Formula, Space group, Case, Method, Result
monoclinic CaZr5N6, C2/m, -, PBEsol, average DOS within approximately ±0.4 eV of the Fermi level 0.266 states/eV per atom; Hill shear modulus 166.0 GPa; VRH-averaged elastic modulus E 405.1 GPa; Poisson's ratio (Voigt–Reuss–Hill average) 0.220; longitudinal acoustic velocity (polycrystalline average) 8.326 km s⁻¹; aggregate shear-wave velocity VS 4.989 km s⁻¹
HfPo, Fm-3m, "(001) surface, 11.9 Å film", PBEsol, surface energy -1.02 J m⁻²
monoclinic V2Se3, Cm, -, PBEsol, a-axis lattice constant 5.993 Å; unit-cell parameter b 10.31 Å; c-axis lattice parameter 6.152 Å; ρ_calc 6.316 g/cm^3; ⟨dNN⟩ 2.429 Å; angle β between the conventional lattice vectors a and c 110.4 °
CaMnRuGe2, I-4m2, "(100) surface, 8.0 Å film", LDA, workfunction 4.28 eV
hexagonal HfNiP, P-6m2, "substitutional iron on the nickel site, 1 in every 12 substituted", r²SCAN+rVV10, average DOS within approximately ±0.4 eV of the Fermi level 0.445 states/eV per atom
AgCu3, P4/mmm, "(110) surface, 5.7 Å film", PBEsol, workfunction 4.69 eV
cubic Pd2AgSe4, Fd-3m, "neutral selenium vacancy, 56-atom simulation cell", r2SCAN, "avg. 1NN radial relaxation around the defect (+ outward, − inward) -0.543 Å; maximum host-atom displacement Δr_max 2.024 Å"
triclinic NbSe2IBr, P-1, "two-dimensional structure, layer number N = 1", r²SCAN+rVV10, harmonic average of the effective mass of holes over crystal directions 1.470 m₀
trigonal MgYNi2Ga2(10-10) surface, P-3m1, t_film = 10.8 Å, r2SCAN, ⟨dNN⟩ 2.514 Å; z_max − z_min of the slab's atomic positions 9.645 Å; separation of the closest pair of atoms 2.294 Å
Ca3Au2AgIn3, P31m, -, r2SCAN, average DOS within approximately ±0.4 eV of the Fermi level 0.485 states/eV per atom
orthorhombic MgLa3Al, Cmcm, -, HSE06, calculated electronic band gap 0.00 eV
Ba5Zn4Ga, P4/mmm, "(110) surface, 8.5 Å film", PBEsol, surface energy 0.51 J m⁻²
monoclinic ordered Ge0.4Si0.6(001) surface, C2/c, 15.5-Å-thick slab passivated with hydrogen, r2SCAN, electron affinity 3.59 eV
tetragonal Nb3Pd2(101) surface, I4/mmm, t_film = 11.0 Å, r²SCAN+SOC, workfunction 4.24 eV
InBSb2, P3m1, "(11-20) surface, 6.1 Å film", r²SCAN+D3(BJ), calculated electronic band gap 0.17 eV
tetragonal LaPdNiSb2, P4/nmm, "neutral palladium vacancy, 30-atom simulation cell", vdW-DF2, average DOS within approximately ±0.4 eV of the Fermi level 0.482 states/eV per atom
Y2Ga6As3N5, Amm2, -, r2SCAN, ρ_calc 5.679 g/cm^3; ⟨dNN⟩ 2.117 Å; a-axis lattice constant 7.877 Å; unit-cell parameter b 6.990 Å; c-axis lattice parameter 9.463 Å; mean separation ⟨d⟩ between nitrogen and its 3 closest neighbors 1.999 Å
trigonal Pb2SnS2Te, P-3m1, "neutral antisite tellurium on the sulfur sublattice, 24-atom simulation cell", HSE06, "avg. 1NN radial relaxation around the defect (+ outward, − inward) 0.144 Å; maximum host-atom displacement Δr_max 0.205 Å"
orthorhombic MgCdZn2Se4, Pmm2, "neutral native selenium interstitial, 32-site supercell, all Δμ = 0 relative to the elemental phases", HSE06, E_form 1.56 eV
IrP2, P21/c, "(010) surface, 11.6 Å film", HISS, calculated min. direct gap 0.930 eV
Hf4Zr2VSb2, Amm2, -, MACE-MPA-0 (machine-learned potential), Hill shear modulus 47.27 GPa; VRH-averaged elastic modulus E 123.3 GPa; ω_max(Γ) of the simulation cell 194.5 cm⁻¹; enthalpy of mixing ΔH_mix from the P-62m end members Zr6VSb2 and Hf6VSb2 13.86 meV per atom; Poisson's ratio (Voigt–Reuss–Hill average) 0.304; longitudinal acoustic velocity (polycrystalline average) 4.035 km s⁻¹
In2SnS5, P1, -, HSE06, calculated largest spacing between adjacent energy levels near the Fermi level 2.502 eV; calculated E_gap (HOMO-LUMO) 2.502 eV
monoclinic Co2AgSb4, C2/m, -, PBEsol, a-axis lattice constant 7.294 Å; unit-cell parameter b 4.214 Å; c-axis lattice parameter 9.259 Å; ρ_calc 8.622 g/cm^3; ⟨dNN⟩ 2.630 Å; mean separation ⟨d⟩ between cobalt and its 8 closest neighbors 2.653 Å
monoclinic ordered Sn0.5Ge0.5Te, Cm, "neutral antisite tin on the germanium sublattice (site 3 of 4), 48-site supercell, all Δμ = 0 relative to the elemental phases", HSE06, E_form -0.42 eV